formula  space group  system  theory  bulk resistivity at room temperature [μΩ·cm]
Nb6IrNi  Pm-3  -  DFT-PBEsol  68.8
TiNiAl4  Amm2  -  DFT-r2SCAN  22.8
Zr2TaC2  C2/c  on the lattice of Ti2TaC2  DFT-r2SCAN  21.8
Zr2CN  Pmma  -  DFT-r2SCAN  42.7
Nb3Cu2  I4/mmm  on the lattice of V3Cu2  DFT-r2SCAN  16.3
Zr4ZnGa  I422  -  DFT-PBEsol  50.9
LaRhGa  Amm2  -  DFT-PBEsol  49.4
BaPdP  P-6m2  -  DFT-PBEsol  31.8
ScNi2  Fd-3m  -  DFT-r2SCAN  26.8
AgAl  P2/m  -  DFT-r2SCAN  9.3
Ca2Rh3Ni2B4  Fmmm  -  DFT-r2SCAN  21.9
NbW2MoSi8  Cmmm  -  DFT-PBEsol  24.6